DFT results

## NbSi2 (P6222), interstitial H, under 1 bar of H2, if no compound forms
PBEsol on rescaled r2SCAN geometries results
remark: not checked against measurements
log10 of the equilibrium concentration of dissolved H in atoms per host atom at 100 °C: -11.8
log10 of the equilibrium concentration of dissolved H in atoms per host atom at 400 °C: -8.2
log10 of the equilibrium concentration of dissolved H in atoms per host atom at 800 °C: -6.5